DFT results

At the optB86b-vdW level, a parallel bilayer of GaSe-type AlSe on ZrS₂ in AbC BccB stacking (site order bottom to top, uppercase = anion, coherently strained layers) (remark: not checked against measurements; sensitive to the choice of valence shells) shows an energy relative to AbC AbbA stacking of 15.90 meV per unit cell and an interlayer distance between facing atomic planes of 3.168 angstrom.

At the r2SCAN+rVV10 level, the band of the O-H stretch of hydrogen-bonded OH bonded to Si (the lower in wavenumber of 2 such; one mode per cell) at the reacting site after the step O-SiMe3* + SiH2(NEt2)2 → O-SiH2(NEt2)* + SiMe3(NEt2) (earlier: SiMe3(NMe2) binds at O-H and loses NMe2 as HNMe2) on low-cristobalite SiO₂(101) (single-silanol coverage: 4.9 nm⁻²) (in-plane cell area of 1.6 nm²) (remark: not checked against measurements; the product may have lower forms) shows an infrared intensity per cell for polarization perpendicular to the surface of 610 km/mol.